We ran GGA-PBE on cubic TaWMoRu [No. 216] and found that its average DOS within approximately ±0.4 eV of the Fermi level is 0.759 states/eV per atom.